Computed values

hafnium zirconium oxide (HfZrO4) (Pc), point defect Ag_Hf, net magnetization 1 μB (q = -2), 0 μB (q = -3)
functional: r²SCAN
remark: the host also self-traps holes; such energies were too low in their lab check
classical (Franck-Condon) emission energy for radiative hole capture at charge -3: 1.33 eV
optical ionization energy (vertical) for hole detrapping from charge -2: 3.16 eV

monoclinic ZrO2, point defect O_i, net magnetization 0 μB (q = +2), 1 μB (q = +1)
functional: DD-r2SCAN
remark: a lower electronic state was found; one charge is never the lowest (negative U); such values missed their lab check
Eem for electron capture at q = +2 (vertical, if radiative): 0.77 eV

corundum (Al2O3), point defect Ta_i, net magnetization 2 μB (q = +1), 1 μB (q = 0)
functional: DD-r2SCAN
remark: such values missed their lab check
Eem for electron capture at q = +1 (vertical, if radiative): 0.51 eV
vertical electron photoionization energy of the defect in charge state 0: 3.70 eV
classical (Franck-Condon) emission energy for radiative hole capture at charge 0: 6.45 eV
optical ionization energy (vertical) for hole detrapping from charge +1: 9.64 eV

4H-SiC (P63mc), Cl on C's site next to interstitial F, on the hexagonal site of C, net spin 1 μB at charge +1 and 0 μB at charge 0
functional: r²SCAN
remark: depends on the cell's size; such energies were too low in their lab check
Eem for electron capture at q = +1 (vertical, if radiative): 0.28 eV
vertical electron photoionization energy of the defect in charge state 0: 0.88 eV
classical (Franck-Condon) emission energy for radiative hole capture at charge 0: 1.73 eV
optical ionization energy (vertical) for hole detrapping from charge +1: 2.33 eV

gallium nitride (GaN), Mg_Ga-Zn_Ga complex, net magnetization 1 μB (q = -1), 0 μB (q = -2)
functional: r²SCAN
remark: the pair isn't bound at some charges; such energies were too low in their lab check
Eem for electron capture at q = -1 (vertical, if radiative): 1.35 eV
vertical electron photoionization energy of the defect in charge state -2: 1.89 eV
classical (Franck-Condon) emission energy for radiative hole capture at charge -2: 0.47 eV
optical ionization energy (vertical) for hole detrapping from charge -1: 1.01 eV

Si, Zn_Si-Si_i complex, net magnetization 1 μB (q = +1), 0 μB (q = 0)
functional: HSE
remark: it has rearranged away from the named sites; such energies were too low in their lab check
Eem for electron capture at q = +1 (vertical, if radiative): 0.41 eV
vertical electron photoionization energy of the defect in charge state 0: 0.43 eV
classical (Franck-Condon) emission energy for radiative hole capture at charge 0: 0.71 eV
optical ionization energy (vertical) for hole detrapping from charge +1: 0.73 eV

hexagonal La2O3 (P-3m1), Ni on La's site, net spin 2 μB at charge -1 and 1 μB at charge -2, in a metastable form at charge -2
functional: r²SCAN
remark: it has rearranged away from the named sites; the host also self-traps holes; such energies were too low in their lab check
classical (Franck-Condon) emission energy for radiative hole capture at charge -2: 1.55 eV
optical ionization energy (vertical) for hole detrapping from charge -1: 4.20 eV

cubic Y2O3 (Ia-3), point defect Cu_Y, 6-fold O-coordinated Y site, mean distance 2.28 Å, total magnetic moment 1 μB for q = -1 and 0 μB for q = -2
functional: r²SCAN
remark: it has rearranged away from the named sites; the host also self-traps holes; such energies were too low in their lab check
classical (Franck-Condon) emission energy for radiative hole capture at charge -2: 1.25 eV
optical ionization energy (vertical) for hole detrapping from charge -1: 4.15 eV